DFT results

| Compound | Space group | System | Theory | Result |
|---|---|---|---|---|
| Ta3Mo | P21/m | (010) surface, 9.2 Å film | r2SCAN | mean distance to the nearest neighbour 2.696 Å; distance between the film's outermost nuclei 6.881 Å; shortest distance between two atoms 2.678 Å |
| BaTlSb | P63mc | (10-10) surface, 16.7 Å film | PBEsol | mean distance to the nearest neighbour 3.148 Å; distance between the film's outermost nuclei 15.55 Å; shortest distance between two atoms 3.012 Å |
| AgIrLa2(10-10) slab | #166 | film thickness 12.1 Å | r2SCAN | mean distance to the nearest neighbour 2.878 Å; distance between the film's outermost nuclei 11.38 Å; shortest distance between two atoms 2.724 Å |
| Ga2CuPtCa(100) slab | #129 | film thickness 4.3 Å | r2SCAN | mean distance to the nearest neighbour 2.554 Å; distance between the film's outermost nuclei 2.799 Å; shortest distance between two atoms 2.456 Å |
| TaAlSi | - | (0001) film, about 11 Å thick, with Ge for the outermost Al | PBEsol | mean distance to the nearest neighbour 2.617 Å; height between the outermost atoms 9.215 Å; distance from a replaced site to the nearest atom of the rest of the film 2.718 Å |
| Ni4PdCo2(11-20) slab | #160 | film thickness 3.8 Å | PBEsol | mean distance to the nearest neighbour 2.336 Å; distance between the film's outermost nuclei 2.804 Å; shortest distance between two atoms 2.202 Å |
| SrMgLaIn | P4mm | (110) surface, 5.6 Å film | r2SCAN | mean distance to the nearest neighbour 3.337 Å; distance between the film's outermost nuclei 3.394 Å; shortest distance between two atoms 3.259 Å |
| NbRu3Ge2 | P4/mmm | (110) surface, 8.5 Å film | r2SCAN | mean distance to the nearest neighbour 2.579 Å; distance between the film's outermost nuclei 6.780 Å; shortest distance between two atoms 2.498 Å |